DFT results

AgAu₅ in P4/mmm by r2SCAN -> E_form 0.0 eV per atom
AuSe₆Cl₂ in P1̄ by r2SCAN+rVV10 -> E_form -0.1 eV per atom
NbPt₉Zn₂ in P4/mmm by r2SCAN -> E_form -0.5 eV per atom
V3CrPd12 in P4/mmm by r2SCAN -> E_form -0.3 eV per atom
C₁₈H₁₂CuN₆S₄ in P1̄ by r2SCAN+rVV10 -> E_form 0.1 eV per atom
SrCu₅ in F4̄3m by r2SCAN -> E_form 0.1 eV per atom
Ce₂Ni₃Os in R3̄m by r2SCAN -> E_form -0.3 eV per atom
TiFeCoGa in F4̄3m by r2SCAN -> E_form -0.4 eV per atom